Calculated properties

Calculations on GePd3 in I4/mcm with SevenNet-0 (machine-learned potential) yield a ΔEf of -0.4 eV atom⁻¹.